DFT results

Within r2SCANh, tetragonal Cr5Ge3 in I4/mcm is found to have a Cr spin moment of 3.46 μ_B. Within B3LYP, tetragonal NaBH4 in P42/nmc is found to have an E_form of -0.4 eV per atom. Measurements on NaBH4 (Fm-3m) find a formation enthalpy of -43.82 kcal/mol (298 K). Sc5Ge3 in P63/mcm was studied in PBEsol, where its a equals 7.877 angstrom and its lattice constant c equals 5.820 angstrom. As measured, Sc5Ge3 (P63/mcm) has a = 7.94, c = 5.88 Å (hexagonal). Within RPBE, orthorhombic HoAu3 in Pmmn is found to have an E_form of -0.7 eV per atom.